* ordered WS1.5Te0.5 (P3m1): PBE+D3(BJ) calculated bandgap energy 0.5 eV
* Ag4 Hf1 S4 (I-42m): PBEsol calculated E_g^dir 1.432 eV